Calculated properties

## PbSi4C5 [I-4]
PET-OMAD-S+D3(BJ) (machine-learned potential) results
formation energy: 0.11 eV/atom

## Nb₂PtCu [I4/mmm]
PBEsol results
formation energy: -0.29 eV/atom